At the HSE level, Ba2As (No. 225) shows a heat of formation of -1.03 eV atom⁻¹.